Q: What does PET-OMat-S (machine-learned potential) give for V8Pd in I4/mmm?
A: The volume is 14 Å³ per atom.

Task: estimate the LDA result for Y substituting for Hf (6-fold site) in Hf3Si2 in P4/mbm (1 in 18).
Answer: density of states within about 0.4 eV of the Fermi level 0.695 states/eV per atom

Q: What does LAK give for Ru substituting for Ni in B2 NiAl in Pm-3m (1 in 16)?
A: The density of states within about 0.4 eV of the Fermi level is 0.467 states/eV per atom.

Q: What does PBEsol give for the (001) surface of KScTi2O6 in C2/c (11.7 Å film)?
A: The electron affinity is 2.5 eV.

Task: estimate the HISS result for a (010)-oriented surface of Ca5ZnO6 in C2/m, no. 12 (10.0 Å film).
Answer: theoretical band gap 3.7 eV

Q: What does LDA give for a neutral vacant sulfur site (VS) (site 1 of 2) in K2CdSnS4 in C2, no. 5 (32-atom cell, from the pure elements) (remark: doubtful: it includes the strain energy of another functional's geometry)?
A: The defect formation energy is 1.9 eV.

Q: What does r²SCAN give for a neutral vacant chromium site (VCr) in CrAuF6 in R-3, no. 148 (32-atom cell) (remark: doubtful)?
A: The net spin moment of the cell is 4 μB.

Q: What does PBEsol give for a (11-20)-oriented surface of Sb4Te3 in R-3m, no. 166 (8.6 Å film)?
A: The ionization potential is 4.5 eV.

Task: estimate the vdW-DF-cx result for a neutral Ti vacancy in Ti3Cu4Si2 in P-62m (27-atom cell).
Answer: density of states within about 0.4 eV of the Fermi level 0.578 states/eV per atom

Task: estimate the PET-OMAD-S (machine-learned potential) result for Ag2ZnIn2S5 in Cm, no. 8 (remark: without LO-TO splitting).
Answer: top optical phonon 342 cm⁻¹

Q: What does PBEsol give for a (110)-oriented surface of Hf2NiC in Cmcm, no. 63 (9.8 Å film)?
A: The work function is 3.4 eV.

Q: What does v2-sregTM give for Rh substituting for Nb in C15 NbCo2 in Fd-3m (1 in 8) (remark: doubtful: the cells may be in different spin or electronic states, so their differences needn't come from the stated change)?
A: The density of states within about 0.4 eV of the Fermi level is 1.361 states/eV per atom and the net spin moment of the cell is 20.25 μB.

Task: estimate the optB86b-vdW result for a neutral vacant calcium site (VCa) in 6R-CaSi2 in R-3m, no. 166 (24-atom cell) (remark: doubtful).
Answer: density of states within about 0.4 eV of the Fermi level 0.196 states/eV per atom

Task: estimate the revTPSS result for a neutral vacant hafnium site (VHf) (site 2 of 2) in Hf3Si in I4/mmm, no. 139 (36-atom cell).
Answer: density of states within about 0.4 eV of the Fermi level 0.856 states/eV per atom

Task: estimate the r²SCAN result for a (110)-oriented surface of MgAg8Sn2 in C2/m, no. 12 (7.9 Å film).
Answer: density of states within about 0.2 eV of the Fermi level 0.404 states/eV per atom

Q: What does HSEsol give for a free-standing 2D crystal of WMoS2Se2 in C2/m, no. 12 (3 layers) (remark: doubtful)?
A: The electron affinity is 3.5 eV.